Relaxed structures from a DFT study of these cases:
- interstitial N in Ni2Al3 (P-3m1)
- off-center N on Al's site in Ni2Al3 (P-3m1)
- interstitial N next to a vacancy of Al in Ni2Al3 (P-3m1)
- off-center N on Ni's site in Ni2Al3 (P-3m1)
- N at a vacancy of Ni near Ni on Al's site in Ni2Al3 (P-3m1)

They can include metastable forms and reference structures, such as a clean host or a free molecule. Learned potentials proposed many of the starting structures, and made any amorphous part.

A periodic cell (Al108NNi72), relaxed in r2SCAN:
181
Lattice="0 0 14.5981 0 13.878 4.866 -12.0187 6.939 -4.866" pbc="T T T"
Al -8.028 4.648 -3.158
Al -12.008 11.54 -3.158
N -11.013 7.52 -1.79
Ni -4.014 4.629 -0.714
Ni -8.037 4.656 -0.719
Ni -5.989 8.098 -0.704
Ni -12.005 11.529 -0.719
Ni -8 11.581 -0.704
Ni -10.017 15.026 -0.714
Ni -9.828 8.204 -0.518
Al -11.987 6.957 -0.151
Al -6.024 3.479 -0.009
Al -5.996 10.416 0.025
Al -12.017 13.861 -0.009
Al -7.962 6.931 0.076
Al -9.997 10.456 0.076
Ni -5.989 5.781 0.72
Ni -7.984 9.269 0.748
Ni -10.007 12.74 0.72
Al -4.004 4.621 1.712
Al -5.987 8.111 1.725
Al -2 8.087 1.712
Al -7.988 11.577 1.725
Al -4.003 11.567 1.711
Al -10.019 15.039 1.712
Al -6.015 15.041 1.712
Al -10.037 8.083 1.78
Al -0.06 2.237 3.122
Al -10.112 19.646 3.122
Al -6.006 5.784 3.157
Al -1.991 5.767 3.152
Al -7.999 9.26 3.17
Al -3.997 9.253 3.16
Al -10.012 12.723 3.157
Al -6.004 12.729 3.16
Al -8.02 16.209 3.152
Ni -0.005 11.557 4.144
Ni -2.012 15.034 4.144
Ni -8.008 4.623 4.155
Ni -4.006 4.625 4.155
Ni -10.012 8.098 4.168
Ni -6.002 8.093 4.165
Ni -2.001 8.083 4.152
Ni -8.011 11.572 4.165
Ni -4.006 11.565 4.155
Ni -10.016 15.036 4.155
Ni -6.019 15.042 4.152
Al -2.008 3.463 4.876
Al -12.017 6.94 4.865
Al -8.01 6.939 4.868
Al -4.002 6.934 4.866
Al -10.014 10.41 4.868
Al -6.008 10.409 4.87
Al -2.008 10.4 4.858
Al -8.015 13.884 4.866
Al -4.016 13.878 4.858
Al -10.024 17.346 4.876
Ni -0.006 2.326 5.591
Ni -6.008 5.783 5.579
Ni -2.001 5.773 5.576
Ni -4.007 9.246 5.58
Ni -0.007 9.238 5.57
Ni -8.009 9.254 5.587
Ni -10.014 12.722 5.579
Ni -6.015 12.724 5.58
Ni -2.009 12.718 5.574
Ni -8.02 16.198 5.576
Ni -4.021 16.192 5.57
Ni -10.007 19.649 5.591
Al -1.986 1.151 6.569
Al -8.006 4.621 6.574
Al -4.011 4.621 6.578
Al -0.002 4.642 6.58
Al -10.015 8.096 6.572
Al -6.012 8.095 6.584
Al -2.004 8.089 6.574
Al -0.029 11.526 6.561
Al -8.015 11.563 6.584
Al -4.017 11.559 6.574
Al -10.022 15.033 6.578
Al -6.015 15.037 6.574
Al -2.051 15.029 6.561
Al -12.015 18.521 6.569
Al -7.999 18.494 6.58
Al -4.004 2.312 8.018
Al -0.007 2.326 8.032
Al -6.008 5.778 8.021
Al -2.008 5.782 8.022
Al -4.009 9.249 8.022
Al -0.005 9.238 8.021
Al -8.016 9.25 8.031
Al -10.019 12.725 8.021
Al -6.013 12.721 8.022
Al -2.023 12.71 8.011
Al -8.015 16.187 8.022
Al -4.021 16.194 8.021
Al -10.008 19.648 8.032
Ni -2.002 1.158 9.015
Ni -4.006 4.627 9.021
Ni 0 4.631 9.021
Ni -10.033 8.086 8.995
Ni -6.017 8.094 9.028
Ni -2.009 8.091 9.019
Ni -0.013 11.525 9.027
Ni -8.018 11.56 9.028
Ni -4.015 11.56 9.016
Ni -10.015 15.034 9.021
Ni -6.016 15.031 9.019
Ni -2.044 15.043 9.027
Ni -12.017 18.504 9.015
Al -6.01 3.47 9.732
Al -2.005 3.471 9.738
Al -8.016 6.926 9.716
Al -4.009 6.938 9.733
Al -0.002 6.941 9.734
Al -10.029 10.412 9.716
Al -6.018 10.403 9.741
Al -2.012 10.404 9.738
Al -8.015 13.876 9.733
Al -4.014 13.873 9.738
Al -10.015 17.346 9.738
Al -6.009 17.345 9.734
Ni -4.008 2.315 10.441
Ni -0.003 2.315 10.443
Ni -6.013 5.782 10.443
Ni -2.005 5.783 10.443
Ni -0.006 9.247 10.448
Ni -4.008 9.251 10.445
Ni -10.018 12.719 10.443
Ni -6.011 12.72 10.445
Ni -1.987 12.731 10.424
Ni -8.013 16.189 10.443
Ni -4.013 16.188 10.448
Ni -10.015 19.657 10.443
Ni -8.033 9.24 10.471
Al -10.019 8.094 11.343
Al -4.01 4.629 11.444
Al -0.001 4.634 11.44
Al -6.002 8.088 11.447
Al -2.004 8.094 11.444
Al -8.015 11.575 11.447
Al -4.003 11.567 11.438
Al -10.015 15.03 11.444
Al -6.011 15.034 11.444
Al -0.012 2.321 12.864
Al -6.012 5.784 12.89
Al -2.007 5.787 12.885
Al -7.946 9.291 12.906
Al -4.004 9.257 12.889
Al 0 9.254 12.884
Al -10.015 12.718 12.89
Al -6.004 12.721 12.889
Al -2 12.723 12.878
Al -8.011 16.185 12.885
Al -10.015 19.646 12.864
Ni -0.006 4.637 13.876
Ni -2.002 8.097 13.888
Ni -4 11.568 13.883
Ni -6.007 15.035 13.888
Ni -8.006 18.493 13.876
Al -2.02 3.474 14.581
Al -3.996 6.939 14.6
Al 0 6.939 14.598
Al -1.997 10.411 14.594
Al -8.008 13.887 14.6
Al -4.002 13.882 14.594
Al -10.02 17.331 14.581
Ni -0.032 2.338 15.257
Ni -1.998 5.775 15.309
Ni -3.99 9.255 15.314
Ni 0.001 9.25 15.307
Ni -5.999 12.734 15.314
Ni -2.002 12.722 15.303
Ni -8.016 16.199 15.309
Ni -10.01 19.62 15.257
Al -0.005 11.562 16.303
Al -2.008 15.032 16.303
Al -0.002 9.244 17.748
Al -2.009 12.718 17.746
Al -4.015 16.193 17.748
Al -0.016 13.869 19.423

A periodic cell (Al108NNi72), relaxed in r2SCAN:
181
Lattice="0 0 14.5981 0 13.878 4.866 -12.0187 6.939 -4.866" pbc="T T T"
Al -7.998 4.619 -3.163
Ni -11.916 6.902 -2.519
Al -11.93 9.294 -1.679
Ni -4.011 4.636 -0.718
Ni -10.057 8.064 -0.726
Ni -6.01 8.099 -0.707
Ni -8.003 11.568 -0.711
Ni -10.022 15.024 -0.71
Ni -12.011 18.481 -0.739
Al -2.012 3.466 0
Al -8.015 6.941 0.005
Al -4.007 6.939 0.004
Al -9.996 10.409 0.021
Ni -4.036 2.338 0.662
Ni -10.02 5.794 0.723
Ni -6.012 5.777 0.712
Ni -8.006 9.25 0.714
Ni -12.002 9.279 0.735
Ni -10.014 12.72 0.713
Ni -0.022 2.245 0.776
Al -4.003 4.601 1.711
Al -0.009 4.628 1.714
Al -10.016 8.103 1.717
Al -6.009 8.086 1.714
Al -2.006 8.085 1.712
Al -12.001 11.581 1.728
Al -8.011 11.566 1.713
Al -4.009 11.564 1.712
Al -10.02 15.031 1.71
Al -6.014 15.031 1.707
Al -10.022 5.788 3.157
Al -5.997 5.771 3.155
Al -2.013 5.764 3.163
Al -4.003 9.245 3.155
Al -8.011 9.251 3.157
Al -10.009 12.725 3.163
Al -6.012 12.723 3.156
Al -8.023 16.188 3.151
Al -9.949 19.618 3.171
Ni -6.016 15.036 4.148
Ni -2.024 15.034 4.128
Ni -8.023 4.632 4.154
Ni -3.982 4.565 4.157
Ni -0.027 4.585 4.159
Ni -10.017 8.098 4.158
Ni -6.005 8.093 4.151
Ni -2.002 8.086 4.154
Ni -8.007 11.565 4.155
Ni -4.002 11.564 4.159
Ni -10.022 15.04 4.154
Ni -8.015 18.503 4.152
Al -4.013 13.874 4.842
Al -0.068 0.048 4.943
Al -8.01 6.941 4.862
Al -4.004 6.92 4.853
Al -0.003 6.921 4.855
Al -10.014 10.412 4.867
Al -6.007 10.407 4.875
Al -2.004 10.398 4.851
Al -8.017 13.879 4.865
Al -10.036 17.363 4.863
Al -6.023 17.352 4.851
Al -2.011 3.437 4.997
Ni -4.074 2.377 5.64
Ni -10.014 5.784 5.576
Ni -6.009 5.781 5.577
Ni -2 5.785 5.586
Ni -4.006 9.248 5.574
Ni -0.002 9.242 5.572
Ni -8.012 9.252 5.575
Ni -10.021 12.725 5.583
Ni -6.002 12.724 5.581
Ni -1.947 12.719 5.563
Ni -8.026 16.197 5.571
Al -0.013 11.498 6.55
Al -2.052 15.026 6.51
Al -4.021 4.662 6.594
Al -10.019 8.099 6.575
Al -6.003 8.095 6.573
Al -2.008 8.092 6.578
Al -8.01 11.571 6.577
Al -3.987 11.557 6.581
Al -10.019 15.039 6.574
Al -6.044 15.041 6.568
Al -12.012 18.501 6.577
Al -8.017 18.505 6.579
Al -3.993 2.314 8.034
Al -0.017 2.307 8.024
Al -6.019 5.794 8.025
Al -2 5.781 8.026
Al -8.004 9.26 8.014
Al -4.007 9.257 8.021
Al 0 9.256 8.021
Al -10.015 12.717 8.024
Al -6.001 12.731 8.021
Al -2.095 12.868 8.042
Al -4.058 16.132 8.011
Al -8.025 16.194 8.023
N -2.884 14.641 8.112
Ni -2.004 1.16 9.018
Ni -8.016 4.63 9.021
Ni -4.009 4.633 9.026
Ni 0.001 4.628 9.031
Ni -10.005 8.103 9.003
Ni -6.009 8.105 9.018
Ni -2 8.096 9.022
Ni -8.014 11.562 9.019
Ni -3.99 11.584 9.034
Ni -0.027 11.663 8.989
Ni -10.022 15.029 9.017
Ni -6.037 15.048 9.04
Al -3.89 13.986 9.624
Al -0.002 0.003 9.735
Al -6.01 3.471 9.734
Al -2.004 3.473 9.737
Al -8.003 6.939 9.721
Al -4.005 6.946 9.729
Al 0 6.943 9.729
Al -10.023 10.404 9.744
Al -5.998 10.426 9.73
Al -2.001 10.407 9.7
Al -8.015 13.874 9.738
Al -10.021 17.346 9.732
Al -6.039 17.356 9.725
Ni -4.011 2.318 10.445
Ni 0.001 2.317 10.45
Ni -10.035 5.794 10.445
Ni -6.005 5.784 10.443
Ni -2 5.789 10.45
Ni -7.998 9.262 10.438
Ni -4.007 9.257 10.443
Ni -0.005 9.265 10.437
Ni -10.017 12.717 10.444
Ni -5.974 12.749 10.428
Ni -2.008 12.658 10.5
Ni -8.031 16.189 10.451
Al -2.003 1.158 11.433
Al -4.006 4.635 11.442
Al -9.918 8.113 11.415
Al -6.005 8.102 11.443
Al -2.009 8.103 11.442
Al -7.997 11.577 11.439
Al -4.007 11.572 11.449
Al -10.019 15.025 11.444
Al -6.006 15.036 11.449
Al -2.024 15.027 11.399
Al -12.016 18.501 11.435
Al -8.015 18.5 11.442
Al -0.001 4.623 11.451
Al -4.018 2.324 12.864
Al -0.006 2.321 12.898
Al -6.01 5.793 12.886
Al -2.008 5.784 12.89
Al -8.006 9.262 12.894
Al -4.005 9.252 12.89
Al -0.002 9.253 12.885
Al -10.02 12.705 12.889
Al -6.002 12.728 12.885
Al -2 12.737 12.9
Al -8.021 16.189 12.888
Al -10.002 19.651 12.877
Ni -0.005 4.612 13.901
Ni -2 8.093 13.885
Ni -4.004 11.567 13.891
Ni -0.002 11.565 13.888
Ni -6.01 15.037 13.887
Al -12.009 20.804 14.459
Al -0.001 6.935 14.602
Al -6.005 10.41 14.594
Al -2.005 10.406 14.605
Al -8.012 13.877 14.591
Al -4.007 13.881 14.604
Al -10.012 17.341 14.594
Ni -2.005 5.776 15.312
Ni -0.002 9.249 15.306
Ni -4.009 9.252 15.312
Ni -6.011 12.719 15.312
Ni -2.004 12.719 15.312
Ni -8.011 16.188 15.306
Al 0 9.236 17.745
Al -2.01 12.71 17.738

A periodic cell (Al107NNi72), relaxed in r2SCAN:
180
Lattice="0 0 14.5981 0 13.878 4.866 -12.0187 6.939 -4.866" pbc="T T T"
Al -8.032 4.647 -3.162
Al -12.011 11.537 -3.162
Al -9.902 8.161 -3.065
Ni -8.019 4.631 -0.719
Ni -3.999 4.61 -0.711
Ni -10.008 8.1 -0.7
Ni -5.997 8.093 -0.709
Ni -12.017 11.557 -0.719
Ni -8.009 11.577 -0.709
Ni -10.026 15.049 -0.711
Al -1.986 3.431 0.009
Al -6.01 3.469 -0.005
Al -12.016 6.941 0.008
Al -8.007 6.941 0.001
Al -3.996 6.927 0.001
Al -10.011 10.412 0.001
Al -6 10.414 0.024
Al -8.018 13.892 0.001
Al -10.04 17.382 0.009
Ni -10.014 5.783 0.723
Ni -6.007 5.779 0.709
Ni -12.017 9.253 0.723
Ni -8.011 9.253 0.718
Ni -10.017 12.725 0.709
Al -8.011 4.625 1.708
Al -4.002 4.62 1.711
Al -10.016 8.095 1.718
Al -6.006 8.09 1.712
Al -2.001 8.087 1.711
Al -8.016 11.571 1.712
Al -3.994 11.572 1.712
Al -10.019 15.041 1.711
Al -6.016 15.04 1.711
Al -4.005 2.314 3.156
Al -0.014 2.314 3.182
Al -6.008 5.779 3.155
Al -1.999 5.776 3.151
Al -8.01 9.254 3.155
Al -4.007 9.251 3.15
Al -10.018 12.725 3.155
Al -6.01 12.721 3.15
Al -8.016 16.198 3.151
Al -10.022 19.648 3.182
Ni -1.998 1.158 4.146
Ni -4.028 11.553 4.142
Ni -0.022 11.569 4.139
Ni -2.01 15.013 4.139
Ni -12.015 18.508 4.146
Ni -8.012 4.625 4.152
Ni -4.007 4.626 4.156
Ni -10.015 8.096 4.153
Ni -6.008 8.093 4.154
Ni -1.999 8.098 4.153
Ni -8.014 11.567 4.154
Ni -10.016 15.034 4.156
Ni -6.005 15.037 4.153
Al -6.01 3.469 4.865
Al -2.005 3.47 4.873
Al -8.012 6.939 4.864
Al -4.004 6.94 4.866
Al -0.001 6.938 4.861
Al -10.015 10.409 4.864
Al -6.015 10.406 4.864
Al -2.009 10.412 4.855
Al -8.01 13.879 4.866
Al -4.006 13.871 4.855
Al -10.016 17.346 4.873
Ni -4.006 2.312 5.577
Ni -10.018 5.783 5.563
Ni -6.009 5.782 5.58
Ni -2.002 5.783 5.574
Ni -0.004 9.247 5.585
Ni -8.013 9.252 5.575
Ni -4.007 9.254 5.576
Ni -10.016 12.722 5.58
Ni -6.008 12.72 5.576
Ni -2.035 12.703 5.582
Ni -8.012 16.192 5.574
Ni -4.013 16.19 5.585
Al -2.004 1.157 6.574
Al -8.011 4.63 6.573
Al -4.006 4.626 6.578
Al 0 4.627 6.574
Al -10.018 8.094 6.569
Al -6.01 8.098 6.577
Al -2.002 8.097 6.577
Al -12.015 11.564 6.573
Al -8.011 11.563 6.577
Al -4.006 11.565 6.57
Al -0.054 11.568 6.568
Al -10.015 15.034 6.578
Al -6.008 15.035 6.577
Al -2.027 14.986 6.568
Al -4.009 2.314 8.021
Al -0.002 2.314 8.017
Al -6.008 5.786 8.021
Al -2.004 5.782 8.021
Al -8.019 9.248 8.021
Al -4.004 9.253 8.019
Al 0.001 9.253 8.022
Al -10.012 12.72 8.021
Al -6.008 12.723 8.019
Al -2.007 12.719 8.019
Al -8.013 16.191 8.021
Al -10.016 19.658 8.017
Ni -8.037 4.645 9.028
Ni -4.012 4.624 9.021
Ni -0.001 4.627 9.018
Ni -10.059 8.07 8.993
Ni -6.006 8.104 9.02
Ni -2.004 8.093 9.022
Ni -12.015 11.535 9.028
Ni -8.004 11.564 9.02
Ni -4.007 11.564 9.019
Ni -10.021 15.031 9.021
Ni -6.012 15.035 9.022
Al -6.02 3.475 9.739
Al -2.005 3.469 9.732
Al -4.008 6.936 9.732
Al -0.001 6.939 9.731
Al -8.001 6.952 9.703
Al -9.998 10.412 9.703
Al -6.005 10.411 9.732
Al -2.001 10.408 9.731
Al -8.016 13.878 9.732
Al -4.006 13.88 9.731
Al -10.017 17.346 9.732
N -11.232 7.393 10.324
Ni -4.009 2.313 10.446
Ni -0.001 2.311 10.429
Ni -6.017 5.783 10.443
Ni -2.003 5.78 10.446
Ni -10.156 5.904 10.417
Ni -11.983 9.07 10.417
Ni -4.002 9.25 10.443
Ni -0.001 9.253 10.443
Ni -10.019 12.714 10.443
Ni -6.009 12.726 10.443
Ni -2.003 12.722 10.438
Ni -8.014 16.192 10.446
Ni -8.001 9.258 10.461
Al -4.007 4.623 11.444
Al -6 8.09 11.442
Al -2.003 8.088 11.445
Al -8.012 11.576 11.442
Al -4.008 11.564 11.442
Al 0 11.565 11.44
Al -10.018 15.035 11.444
Al -6.016 15.038 11.445
Al -0.037 2.315 12.848
Al -10.032 19.628 12.848
Al -6.007 5.778 12.886
Al -2.001 5.766 12.891
Al -0.001 9.25 12.887
Al -7.946 9.29 12.913
Al -4.001 9.252 12.887
Al -10.018 12.725 12.886
Al -6.007 12.725 12.887
Al -2.007 12.719 12.881
Al -8.026 16.201 12.891
Ni -1.997 8.087 13.887
Ni -4.007 11.565 13.885
Ni -0.003 11.562 13.882
Ni -6.014 15.044 13.887
Ni -2.007 15.033 13.882
Al -0.001 6.927 14.605
Al -2.004 10.404 14.594
Al -4.011 13.879 14.594
Al -0.002 13.877 14.583
Ni -1.995 5.759 15.309
Ni -4.002 9.245 15.308
Ni -0.001 9.25 15.312
Ni -6.013 12.729 15.308
Ni -2.007 12.719 15.299
Ni -8.029 16.21 15.309
Al -0.015 11.572 16.302
Al -2.005 15.018 16.302
Al -0.001 9.266 17.757
Al -1.977 12.737 17.765
Al -3.994 16.183 17.757

A periodic cell (Al107NNi72), relaxed in r2SCAN:
180
Lattice="0 0 14.5981 0 13.878 4.866 -12.0187 6.939 -4.866" pbc="T T T"
Al -8.018 4.629 -3.154
Al -11.934 11.338 -3.19
Al -10.168 8.188 -3.103
Al -10.006 5.816 -1.723
Ni -8.017 4.629 -0.715
Ni -4.013 4.626 -0.722
Ni -9.974 8.086 -0.685
Ni -6.015 8.097 -0.714
Ni -7.991 11.564 -0.702
Ni -10.008 15.046 -0.705
Ni -11.854 11.674 -0.555
Al -8.013 6.939 0.012
Al -9.987 10.386 0.007
Al -8.001 13.882 0.024
Al -12.003 13.924 0.096
Ni -4.001 2.313 0.711
Ni -10.033 5.792 0.706
Ni -6.023 5.778 0.703
Ni -12.011 9.257 0.707
Ni -7.99 9.255 0.72
Ni -9.989 12.731 0.741
Ni -12.011 16.215 0.72
Al -4.06 4.609 1.7
Al -10.018 8.093 1.708
Al -6.004 8.092 1.712
Al -1.999 8.093 1.701
Al -7.999 11.573 1.721
Al -4.003 11.561 1.712
Al -9.992 15.044 1.724
Al -6.004 15.035 1.711
Al -1.86 1.232 1.775
N -1.075 4.202 3.056
Al -2.112 5.794 3.112
Al -12.013 9.25 3.149
Al -6.022 5.783 3.156
Al -3.997 9.244 3.154
Al -8.01 9.252 3.154
Al -10.007 12.727 3.163
Al -5.999 12.724 3.161
Al -12.015 16.201 3.156
Al -8.006 16.196 3.16
Ni -10.015 8.096 4.144
Ni -1.99 8.071 4.148
Ni -4.058 4.628 4.166
Ni -6.006 8.093 4.155
Ni -12.015 11.567 4.16
Ni -8.006 11.562 4.164
Ni -4.006 11.562 4.156
Ni 0 11.559 4.151
Ni -10.013 15.043 4.164
Ni -6.006 15.031 4.157
Ni -2.008 15.027 4.158
Al -1.933 3.43 4.549
Al -0.012 0.06 4.741
Al -8.014 6.937 4.86
Al -4.011 6.927 4.886
Al -10.014 10.41 4.864
Al -6.004 10.405 4.868
Al -2.002 10.401 4.858
Al -12.017 13.881 4.86
Al -8.011 13.878 4.868
Al -3.995 13.88 4.905
Al -6.015 17.343 4.858
Al -10.02 17.36 4.863
Ni -3.988 2.327 5.555
Ni -6.024 5.781 5.584
Ni -2.006 5.781 5.588
Ni -4.001 9.241 5.576
Ni -8.011 9.252 5.577
Ni -10.014 12.725 5.585
Ni -6.008 12.718 5.581
Ni -2 12.717 5.574
Ni -12.017 16.193 5.577
Ni -8.02 16.192 5.581
Al -1.985 1.18 6.559
Al -8.014 4.626 6.578
Al -3.976 4.609 6.563
Al -0.018 4.607 6.622
Al -10.005 8.087 6.565
Al -6.014 8.088 6.577
Al -2.004 8.107 6.579
Al -8.018 11.564 6.585
Al -4.004 11.558 6.576
Al -0.001 11.579 6.581
Al -10.02 15.034 6.584
Al -6.024 15.03 6.574
Al -8.022 18.503 6.574
Al -4.001 2.311 8.008
Al -6.005 5.779 8.017
Al -2.003 5.789 8.025
Al -8.007 9.238 8.02
Al -4.011 9.25 8.021
Al -10.026 12.725 8.036
Al -6.015 12.717 8.023
Al -2.022 12.732 8.009
Al -4.023 16.147 8.001
Al -8.02 16.186 8.025
Al -10.018 19.658 8.017
Ni -1.998 1.16 9.006
Ni -8.009 4.626 9.024
Ni -4.002 4.625 9.015
Ni -10.004 8.077 9.01
Ni -6.008 8.091 9.021
Ni -2.003 8.1 9.018
Ni -8.021 11.562 9.026
Ni -4.013 11.56 9.018
Ni -0.001 11.58 9.02
Ni -10.027 15.025 9.032
Ni -6.025 15.024 9.019
Ni -8.02 18.499 9.018
Ni -2.09 14.957 9.052
Al 0 0 9.732
Al -6.004 3.472 9.727
Al -2.001 3.471 9.731
Al -4.006 6.938 9.735
Al -10.007 10.386 9.68
Al -6.014 10.404 9.733
Al -2.001 10.414 9.726
Al -8.03 13.868 9.749
Al -10.018 17.344 9.734
Al -6.018 17.339 9.738
Al -8.021 6.942 9.765
Al -4.033 13.862 9.77
Ni -12.012 9.217 10.262
Ni -4.005 2.312 10.437
Ni 0.001 2.311 10.428
Ni -10.021 5.793 10.443
Ni -6.011 5.783 10.44
Ni -2.003 5.786 10.44
Ni -8.018 9.247 10.441
Ni -4.007 9.252 10.442
Ni -6.022 12.713 10.446
Ni -2 12.715 10.445
Ni -8.016 16.188 10.446
Ni -10.017 19.658 10.44
Ni -10.044 12.689 10.483
Al -4.008 4.622 11.437
Al 0.001 4.634 11.435
Al -6.012 8.099 11.444
Al -2.002 8.105 11.437
Al -8.007 11.544 11.449
Al -4.004 11.56 11.443
Al -0.005 11.581 11.437
Al -10.019 15.041 11.449
Al -6.009 15.039 11.439
Al 0 2.3 12.818
Al -6.013 5.783 12.882
Al -2.01 5.795 12.865
Al -8.033 9.232 12.881
Al -4.009 9.253 12.885
Al -0.002 9.256 12.885
Al -6.011 12.723 12.887
Al -2.004 12.729 12.879
Al -9.948 12.755 12.906
Al -12.017 16.19 12.89
Al -8.011 16.19 12.89
Al -10.009 19.655 12.886
Ni -0.017 4.624 13.879
Ni -2.006 8.11 13.873
Ni -4.005 11.566 13.887
Ni 0.001 11.567 13.886
Ni -6.005 15.037 13.882
Al -2.015 3.466 14.557
Al -4.021 6.943 14.587
Al -0.016 6.924 14.627
Al -6.002 10.407 14.595
Al -2.002 10.412 14.595
Al -4.001 13.88 14.587
Al -10.01 17.357 14.601
Ni -2.05 5.808 15.25
Ni -4.002 9.25 15.309
Ni -0.003 9.25 15.307
Ni -5.994 12.725 15.313
Ni -2.002 12.722 15.306
Ni -8.002 16.199 15.314
Al -0.001 11.564 16.31
Al -2.013 15.029 16.298
Al -2.009 12.72 17.753
Al -4.009 16.181 17.751
Al -0.001 13.86 19.447

A periodic cell (Al107NNi72), relaxed in r2SCAN:
180
Lattice="0 0 14.5981 0 13.878 4.866 -12.0187 6.939 -4.866" pbc="T T T"
Al -10.034 8.106 -3.113
Al -9.992 5.77 -1.717
Ni -12.002 9.242 -1.646
Ni -3.995 4.619 -0.693
Ni -9.951 8.058 -0.706
Ni -5.997 8.095 -0.713
Ni -8.037 11.547 -0.712
Ni -10.015 15.033 -0.712
Ni -12.012 18.488 -0.719
Al -10.147 10.331 -0.164
Al -7.994 6.929 -0.004
Al -6.026 10.406 0.005
Al -8.024 13.862 0.008
Al -10.009 17.346 0.005
Al -1.994 3.464 0.157
Ni -10.047 5.813 0.707
Ni -6.012 5.784 0.714
Ni -8.054 9.264 0.707
Ni -10.026 12.676 0.711
Al -8.02 4.633 1.708
Al -4.022 4.635 1.723
Al -9.977 8.073 1.705
Al -6.019 8.098 1.708
Al -2.009 8.119 1.708
Al -8.032 11.55 1.701
Al -4.013 11.569 1.709
Al -10.02 15.025 1.708
Al -6.007 15.032 1.712
Al -12.013 18.52 1.712
Al -8.002 18.496 1.708
Al -2.006 1.228 1.769
N -1.023 2.904 1.824
Al -0.063 4.592 1.769
Al -6.01 5.783 3.159
Al -2.025 5.837 3.157
Al -8.002 9.256 3.154
Al -4.01 9.256 3.157
Al -10.005 12.727 3.157
Al -6.022 12.72 3.15
Al -8.019 16.185 3.152
Ni -10.023 8.1 4.136
Ni -6.018 15.032 4.148
Ni -3.985 4.614 4.153
Ni -0.002 4.732 4.184
Ni -6.002 8.094 4.155
Ni -2.012 8.115 4.161
Ni -8.015 11.561 4.151
Ni -4.004 11.575 4.156
Ni -10.02 15.042 4.153
Ni -2.009 15.027 4.158
Ni -12.016 18.534 4.154
Ni -8.006 18.494 4.153
Al 0.001 0.153 4.702
Al -1.894 3.406 4.747
Al -5.999 3.466 4.879
Al -12.017 6.938 4.874
Al -8.011 6.938 4.855
Al -3.997 6.932 4.879
Al -0.004 6.974 4.879
Al -10.014 10.407 4.874
Al -6.004 10.41 4.867
Al -2.003 10.426 4.881
Al -8.016 13.88 4.864
Al -4.011 13.884 4.864
Al -6.013 17.346 4.866
Al -10.022 17.363 4.871
Ni -3.969 2.323 5.579
Ni -1.993 5.745 5.579
Ni -6.006 5.78 5.577
Ni -12.015 9.25 5.577
Ni -8.008 9.251 5.57
Ni -4.003 9.254 5.579
Ni 0.001 9.268 5.579
Ni -10.016 12.722 5.575
Ni -6.013 12.72 5.576
Ni -1.992 12.754 5.584
Ni -8.023 16.195 5.578
Ni -4.047 16.176 5.571
Al -8.005 4.621 6.574
Al -3.987 4.615 6.57
Al 0 4.672 6.585
Al -10.005 8.089 6.57
Al -6.001 8.092 6.574
Al -1.999 8.09 6.578
Al -12.013 11.574 6.572
Al -8.012 11.561 6.576
Al -4.005 11.571 6.576
Al -10.022 15.039 6.575
Al -6.032 15.028 6.574
Al -12.016 18.528 6.567
Al -4.017 2.319 8.025
Al 0 2.313 8.035
Al -9.992 5.777 8.014
Al -6.001 5.778 8.019
Al -2.014 5.789 8.025
Al -7.996 9.234 8.014
Al -3.999 9.256 8.02
Al 0.001 9.268 8.019
Al -10.007 12.73 8.019
Al -6.013 12.722 8.02
Al -2.012 12.722 8.016
Al -8.018 16.192 8.023
Al -4.064 16.183 8.023
Al -10.014 19.65 8.02
Ni -1.994 1.161 9.008
Ni -4.003 4.624 9.023
Ni 0.001 4.616 9.008
Ni -9.994 8.083 9.011
Ni -5.999 8.091 9.019
Ni -2 8.105 9.022
Ni -12.015 11.574 9.024
Ni -7.995 11.567 9.013
Ni -4.005 11.565 9.02
Ni -10.023 15.027 9.022
Ni -6.031 15.032 9.027
Ni -2.096 14.983 9.05
Ni -12.017 18.508 9.017
Ni -8.007 18.499 9.021
Al -2.002 3.469 9.743
Al -8.006 6.935 9.738
Al -4 6.94 9.736
Al -0.001 6.939 9.716
Al -9.976 10.417 9.659
Al -6.005 10.403 9.737
Al -1.995 10.427 9.74
Al -8.028 13.869 9.747
Al -4.039 13.864 9.745
Al -10.014 17.342 9.733
Ni -11.869 9.165 10.292
Ni -4.003 2.31 10.445
Ni -10.009 5.779 10.442
Ni -6.001 5.777 10.446
Ni -1.999 5.781 10.445
Ni -8.006 9.248 10.442
Ni -3.999 9.256 10.441
Ni 0.001 9.255 10.441
Ni -6.023 12.713 10.445
Ni -1.968 12.753 10.443
Ni -8.013 16.187 10.445
Ni -10.012 19.657 10.436
Ni -10.038 12.695 10.45
Al -5.997 8.091 11.44
Al -2 8.095 11.444
Al -8.024 11.551 11.444
Al -4.001 11.574 11.44
Al -10.02 15.031 11.442
Al -6.002 15.034 11.444
Al -12.014 18.505 11.442
Al -4.002 4.624 11.451
Al -2.043 15.011 11.451
Al -0.019 2.324 12.839
Al -3.989 2.317 12.895
Al -6.001 5.778 12.89
Al -1.998 5.766 12.895
Al -7.99 9.238 12.881
Al -4.004 9.26 12.884
Al -0.004 9.264 12.882
Al -10.021 12.728 12.882
Al -6.023 12.713 12.885
Al -2.003 12.709 12.889
Al -8.013 16.183 12.886
Ni -2.005 8.104 13.88
Ni -4.015 11.565 13.885
Ni -6.016 15.027 13.888
Ni -8.003 18.497 13.885
Al -12.006 20.778 14.525
Al -4.006 6.943 14.598
Al -0.007 6.941 14.596
Al -2.006 10.41 14.596
Al -4.006 13.879 14.582
Al -6.007 17.341 14.602
Ni -2.011 5.825 15.303
Ni -4.015 9.259 15.31
Ni -0.001 9.256 15.308
Ni -6.011 12.719 15.307
Ni -2.003 12.722 15.307
Ni -8.012 16.182 15.307
Al -2.008 15.025 16.304
Al -0.002 9.254 17.752
Al -2.006 12.71 17.751
